First-principles data

* rhombohedral ScKC2O6 in R-3: hybrid DFT (HSE06) calculated band gap 5.83 eV